Computed values

Al2 N1 P1 (P3m1, #156), 15 GPa by PET-OMat-S (machine-learned potential) (remark: without LO-TO splitting) → maximum zone-center phonon frequency (no LO-TO splitting) 722 cm-1